Calculated properties

At the binary-encounter-Bethe (BEB) theory on G0W0 levels//ωB97X-D3(BJ) level, gaseous Zr(MeCp)2(OMe) (name: methoxobis(methylcyclopentadienyl)zirconium) (remark: not checked against measurements) shows a maximum total ionisation cross section by electron impact of 41.5 Å² and an electron ionization (EI) cross-section peak energy of 70 eV. According to binary-encounter-Bethe (BEB) theory on G0W0 levels//ωB97X-D3(BJ), gaseous CoCp(C2Me2) (name: (2-butyne)(cyclopentadienyl)cobalt) (remark: not checked against measurements; a ground state's spin is unsure) has a maximum total ionisation cross section by electron impact of 26.8 Å² and an electron ionization (EI) cross-section peak energy of 78 eV. At the binary-encounter-Bethe (BEB) theory on G0W0 levels//ωB97X-D3(BJ) level, gaseous AlCl2(StBu) (name: (tert-butanethiolato)dichloroaluminium) (remark: this method missed its lab check) shows a maximum total ionisation cross section by electron impact of 24.7 Å². At the binary-encounter-Bethe (BEB) theory on G0W0 levels//ωB97X-D3(BJ) level, gaseous MoI3 (name: molybdenum triiodide) (remark: not checked against measurements) shows a maximum total ionisation cross section by electron impact of 22.1 Å² and an electron ionization (EI) cross-section peak energy of 55 eV. At the binary-encounter-Bethe (BEB) theory on G0W0 levels//ωB97X-D3(BJ) level, gaseous MoCl2 (name: molybdenum dichloride) (remark: not checked against measurements) shows a maximum total ionisation cross section by electron impact of 12.7 Å² and an electron ionization (EI) cross-section peak energy of 66 eV. According to binary-encounter-Bethe (BEB) theory on Hartree-Fock orbitals with an ωB97M-V threshold, gaseous GeMe3(iPr) (name: isopropyltrimethylgermane) (remark: this method missed its lab check) has a maximum total ionisation cross section by electron impact of 20.4 Å². At the binary-encounter-Bethe (BEB) theory on G0W0 levels//ωB97X-D3(BJ) level, gaseous AsCl2(NCO) (name: dichloro(isocyanato)arsine) (remark: this method missed its lab check) shows a maximum total ionisation cross section by electron impact of 14.5 Å². According to binary-encounter-Bethe (BEB) theory on G0W0 levels//ωB97X-D3(BJ), gaseous TiMe3 (name: trimethyltitanium) (remark: not checked against measurements) has a maximum total ionisation cross section by electron impact of 14.9 Å² and an electron ionization (EI) cross-section peak energy of 70 eV. At the binary-encounter-Bethe (BEB) theory on G0W0 levels//ωB97X-D3(BJ) level, gaseous WCl5(OH) (name: pentachloro(hydroxo)tungsten) (remark: not checked against measurements) shows a maximum total ionisation cross section by electron impact of 23.9 Å² and an electron ionization (EI) cross-section peak energy of 71 eV. At the binary-encounter-Bethe (BEB) theory on G0W0 levels//ωB97X-D3(BJ) level, gaseous Ag(C2H4) (name: (ethylene)silver) (remark: not checked against measurements) shows a maximum total ionisation cross section by electron impact of 12.1 Å² and an electron ionization (EI) cross-section peak energy of 72 eV. According to binary-encounter-Bethe (BEB) theory on G0W0 levels//ωB97X-D3(BJ), gaseous LaEt3 (name: triethyllanthanum) (remark: not checked against measurements) has a maximum total ionisation cross section by electron impact of 26.7 Å² and an electron ionization (EI) cross-section peak energy of 66 eV. At the binary-encounter-Bethe (BEB) theory on G0W0 levels//ωB97X-D3(BJ) level, gaseous NiO (name: nickel monoxide) (remark: not checked against measurements) shows a maximum total ionisation cross section by electron impact of 5.96 Å² and an electron ionization (EI) cross-section peak energy of 111 eV. At the binary-encounter-Bethe (BEB) theory on Hartree-Fock orbitals with an ωB97M-V threshold level, gaseous AlCl3(PMe3) (name: trichloro(trimethylphosphine)aluminium) (remark: this method missed its lab check) shows a maximum total ionisation cross section by electron impact of 23.2 Å². According to binary-encounter-Bethe (BEB) theory on Hartree-Fock orbitals with an ωB97M-V threshold, gaseous PO(OMe) (name: methoxooxophosphorus) (remark: this method missed its lab check) has a maximum total ionisation cross section by electron impact of 8.05 Å². At the binary-encounter-Bethe (BEB) theory on Hartree-Fock orbitals with an ωB97M-V threshold level, gaseous SiCl2(OH2) (name: aquadichlorosilicon) (remark: this method missed its lab check) shows a maximum total ionisation cross section by electron impact of 11.6 Å². According to binary-encounter-Bethe (BEB) theory on G0W0 levels//ωB97X-D3(BJ), gaseous Al(Me-amd) (name: (N,N'-dimethylacetamidinato)aluminium) (remark: this method missed its lab check) has a maximum total ionisation cross section by electron impact of 19.4 Å². At the binary-encounter-Bethe (BEB) theory on G0W0 levels//ωB97X-D3(BJ) level, gaseous V(SiH3)Cl3 (name: trichloro(silyl)vanadium) (remark: not checked against measurements) shows a maximum total ionisation cross section by electron impact of 18.2 Å² and an electron ionization (EI) cross-section peak energy of 69 eV. At the binary-encounter-Bethe (BEB) theory on Hartree-Fock orbitals with an ωB97M-V threshold level, gaseous SiFClI2 (name: chlorofluorodiiodosilane) (remark: this method missed its lab check) shows a maximum total ionisation cross section by electron impact of 15.7 Å². According to binary-encounter-Bethe (BEB) theory on G0W0 levels//ωB97X-D3(BJ), gaseous CH (name: methylidyne) (remark: this method missed its lab check) has a maximum total ionisation cross section by electron impact of 2.56 Å². According to binary-encounter-Bethe (BEB) theory on G0W0 levels//ωB97X-D3(BJ), gaseous BH3(NH3) (name: amminetrihydridoboron) (remark: this method missed its lab check) has a maximum total ionisation cross section by electron impact of 6.77 Å². According to binary-encounter-Bethe (BEB) theory on Hartree-Fock orbitals with an ωB97M-V threshold, gaseous BEt (name: ethylboron) (remark: this method missed its lab check) has a maximum total ionisation cross section by electron impact of 7.70 Å². According to binary-encounter-Bethe (BEB) theory on G0W0 levels//ωB97X-D3(BJ), gaseous SiH2(NCMe) (name: (acetonitrile)dihydridosilicon) (remark: this method missed its lab check) has a maximum total ionisation cross section by electron impact of 11.8 Å². According to binary-encounter-Bethe (BEB) theory on G0W0 levels//ωB97X-D3(BJ), gaseous [LiI]2 (name: lithium iodide dimer) (remark: this method missed its lab check) has a maximum total ionisation cross section by electron impact of 15.5 Å². At the binary-encounter-Bethe (BEB) theory on G0W0 levels//ωB97X-D3(BJ) level, gaseous Nb(vinyl)Cl4 (name: tetrachloro(vinyl)niobium) (remark: not checked against measurements) shows a maximum total ionisation cross section by electron impact of 23.5 Å² and an electron ionization (EI) cross-section peak energy of 69 eV. According to binary-encounter-Bethe (BEB) theory on G0W0 levels//ωB97X-D3(BJ), gaseous HfCl4(C2H4) (name: tetrachloro(ethylene)hafnium) (remark: not checked against measurements) has a maximum total ionisation cross section by electron impact of 22.9 Å² and an electron ionization (EI) cross-section peak energy of 70 eV. At the binary-encounter-Bethe (BEB) theory on G0W0 levels//ωB97X-D3(BJ) level, gaseous RhOI (name: iodooxorhodium) (remark: not checked against measurements) shows a maximum total ionisation cross section by electron impact of 12.5 Å² and an electron ionization (EI) cross-section peak energy of 70 eV. At the binary-encounter-Bethe (BEB) theory on G0W0 levels//ωB97X-D3(BJ) level, gaseous Al(CH2tBu)Cl2 (name: dichloro(neopentyl)aluminium) (remark: this method missed its lab check) shows a maximum total ionisation cross section by electron impact of 23.9 Å². According to binary-encounter-Bethe (BEB) theory on Hartree-Fock orbitals with an ωB97M-V threshold, gaseous GeMe3Br (name: bromotrimethylgermane) (remark: this method missed its lab check) has a maximum total ionisation cross section by electron impact of 16.3 Å². According to binary-encounter-Bethe (BEB) theory on G0W0 levels//ωB97X-D3(BJ), gaseous La(SMe)3 (name: tris(methanethiolato)lanthanum) (remark: not checked against measurements) has a maximum total ionisation cross section by electron impact of 28.7 Å² and an electron ionization (EI) cross-section peak energy of 62 eV. According to binary-encounter-Bethe (BEB) theory on Hartree-Fock orbitals with an ωB97M-V threshold, gaseous SbMe2(tBu) (name: (tert-butyl)dimethylantimony) (remark: this method missed its lab check) has a maximum total ionisation cross section by electron impact of 21.3 Å².